Calculated properties

## insertion reaction WOCl₄ + SiHCl → WO(SiHCl₂)Cl₃ in the gas phase
ωB97X-D3(BJ) results
Hirshfeld charge on W in the product: 0.57 e
Hirshfeld charge on Si in the product: 0.21 e